Computed values

[transition-state theory on HSE06-D3(BJ)//r2SCAN+rVV10] amorphous SiO₂ surface with an OH density of 4.1 nm⁻², reaction O-H* + MoCl5 → O-MoCl4* + HCl at a full inhibitor layer of (dimethylamino)trimethylsilane (bound by SiMe3(NMe2) + H* → SiC3H9* + C2H7N; 2.8 per nm²), 1.45 nm² cell, gas at 10 Pa (remark: not checked against measurements; an unconfirmed saddle; one patch of a glass that a learned potential made; the slab has a lower form; with estimated vibrations): log10 of the rate constant of the reaction from the adsorbed state in s⁻¹ (400 °C) = -5.8